DFT results

Within r²SCAN, Mn on La's site in hexagonal La2O3 (P-3m1) (net spin 2 μB at charge +2 and 3 μB at charge +1) (remark: one charge is never the lowest (negative U)) is found to have a ΔQ (+2/+1) of 2.98 amu^½ Å and a peak atomic displacement for the +2/+1 charge-state pair of 0.25 Å.